Calculated properties

CaCu$_2$Se$_2$ (P-3m1) by DFT-PBEsol → hole mass (harmonic mean over directions) 0.228 m_e, elastic constant C11 125.2 GPa, elastic constant C12 51.83 GPa, elastic constant C13 45.31 GPa, elastic constant C33 123.5 GPa
NbRuMo$_2$ (P4/mmm) by DFT-PBEsol → resistivity times mean free path, ρλ (mean over directions) 6.909 10⁻¹⁶ Ω m², resistivity times mean free path, ρλ (in the basal plane) 7.307 10⁻¹⁶ Ω m², resistivity times mean free path, ρλ (along c) 6.230 10⁻¹⁶ Ω m², Poisson's ratio (Hill average) 0.340, longitudinal speed of sound in a polycrystal 6.101 km/s, transverse speed of sound in a polycrystal 3.002 km/s
PtGe2 (Pnnm) by DFT-HSE06 → lowest optical phonon at the zone centre (negative if imaginary) 74.86 cm⁻¹
Na$_2$YInI$_6$ (R3) by DFT-PBEsol → shear modulus (Hill average) 4.59 GPa, Young's modulus (Hill average) 12.43 GPa, elastic constant C11 19.08 GPa, elastic constant C12 10.93 GPa, elastic constant C13 11.82 GPa, elastic constant C33 19.92 GPa
Ti$_2$AlC MAX phase (P6$_3$/mmc) by PBEsol+DMFT → largest lasting moment of a d shell in the paramagnet 0.056 μB, largest instantaneous moment of a d shell 1.552 μB, mass enhancement of the quasiparticles 1.103
HfNbN$_2$ (P6$_3$/mmc), lattice parameters set to HfZrN$_2$ values by DFT-r2SCAN → calculated band gap 0.00 eV
ReTiB$_2$ (Amm2) by AM05 → volume 9.8 Å³/atom
β-germanium nitride, biaxially strained by -2% in the (10-10) plane by DFT-r2SCAN → static permittivity 9.4; vs measured: Ge3N4 (amorphous): static permittivity = 8 (film, vapor deposited, average over growth temperatures)
CGe$_2$Si$_5$ (Pmm2) by MVS → density of states within about 0.2 eV of the Fermi level 0.024 states/eV per atom
ZrHfS3Te (P3m1), -1% biaxial strain in the (0001) plane by r2SCAN+rVV10 (remark: without LO-TO splitting) → top optical phonon 331 cm-1
AlBAs$_2$ (P-4m2), biaxially strained by -1% in the (001) plane by PET-OMAD-S+D3(BJ) (machine-learned potential) → volume 17.4 Å³/atom
TlCdFI2 (P21/m) by r2SCAN+rVV10 (remark: doubtful: it relaxed to a cell whose proportions differ from the given one's by over 8%; without LO-TO splitting) → top optical phonon 309 cm-1
PdNiCuIn (P-1) by DFT-r2SCAN → calculated band gap 0.00 eV
ordered Mg$_{0.75}$Hg$_{0.25}$S (P-43m), biaxially strained by +3% in the (110) plane by DFT-r2SCAN → energy relative to the unstrained cell 12.66 meV/atom, mean in-plane stress, positive in tension 2.888 GPa
Y$_3$GaAlN$_5$ (I4mm) by AM05 (remark: doubtful: the gap is so narrow that the bands may be inverted) → mean electron mass 0.58 m_e
BaAg$_2$As$_4$ (Fddd), lattice parameters set to BaAg$_2$P$_4$ values by DFT-PBEsol → lowest optical phonon at the zone centre (negative if imaginary) -27.61 cm⁻¹
ICl$_3$ (iodine trichloride) (P-1), at p = 2 GPa by HSE06+D3 → lowest optical phonon at the zone centre (negative if imaginary) 57.68 cm⁻¹
TaSe$_2$ (tantalum diselenide) (R-3m) by r2SCAN+D3(BJ) → lattice constant a 3.481 Å, lattice constant c 19.25 Å, density 8.356 g/cm³, mean distance to the nearest neighbour 2.590 Å, mean distance from Ta to its 6 nearest neighbours 2.590 Å; vs measured: a = 3.428, c = 19.1 Å (3R, phase reported at Ta excess x 0.03-0.25), density = 8.593 g/cm³ (CdCl2 type, powder, X-ray density)
LaAuSi (Pmma) by PET-OMAD-S (machine-learned potential) → lowest optical phonon at the zone centre (negative if imaginary) 51.53 cm⁻¹
SnGe3Si2N8 (R3m) by DFT-PBEsol → energy of formation -0.32 eV/atom
TlHgRhI6 (P312) by WC → volume 37.8 Å³/atom
Y2ZrAs3 (I4/mmm) by DFT-r2SCAN → elastic constant C33 229.2 GPa, elastic constant C44 48.14 GPa, Poisson's ratio (Hill average) 0.225, longitudinal speed of sound in a polycrystal 5.499 km/s, transverse speed of sound in a polycrystal 3.276 km/s, elastic Debye temperature 379.6 K
ZrTi2AgN (P4/mmm) by DFT-PBEsol (remark: without LO-TO splitting) → top optical phonon 634 cm-1
BiSbOS2 (Ima2) by DFT-PBEsol → energy of formation -0.60 eV/atom